Task: estimate the HSE06 result for PdLi₂O₂ (Immm).
Answer: calculated smallest direct gap 3.735 eV